First-principles data

We ran r2SCAN+U+rVV10 on WBr3Cl [P-1] and found that its distance to the next valence band of its spin is 0.19 eV.
When C₆H₁₈FeHgN₄S₅Sb₂ [P1̄] is calculated with r2SCAN+rVV10, the distance to the next valence band of its spin is 0.71 eV.
When copper(II) chromate [Imma] is calculated with r2SCAN+rVV10, the distance to the next valence band of its spin is 0.26 eV.
We ran r2SCAN+rVV10 on Rb₃La₂NpS₆ [C2/m] and found that its distance to the next valence band of its spin is 0.00 eV.
We ran r²SCAN on AgSnGeO5 [C2/c] and found that its distance to the next valence band of its spin is 0.00 eV.
When FeWO₄Cl [P4/nmm] is calculated with r2SCAN+U+rVV10, the distance to the next valence band of its spin is 0.00 eV.
We ran r2SCAN+U on FeP2O7 [Cc] and found that its distance to the next valence band of its spin is 0.00 eV.
When Rb₂MnSiTe₄ [I4̄2m] is calculated with r2SCAN+rVV10, the distance to the next valence band of its spin is 0.01 eV.